First-principles data

monoclinic intermetallic Pd8Sn3Pb [Pm] | r²SCAN | V/N: 17.2 Å³/atom